Simulation summary

Formula, Case, Theory, Remark, Quadrupole coupling C_Q of ¹⁷O [MHz]
amorphous InGaZnO4 cooled from the melt at 3 K/ps, "O atom (bonded to 1 In, 1 Ga and 1 Zn; 3.23 Å from the defect) at interstitial H (charge -1; as H on metal; nearest metals Ga at 1.7 Å, Zn at 1.9 Å, Ga at 2.4 Å, Ga at 2.6 Å and Ga at 3.2 Å)", LAK on r²SCAN geometries, such values missed their lab check; a learned potential made the glass; usually not the lowest form at this charge, 5.24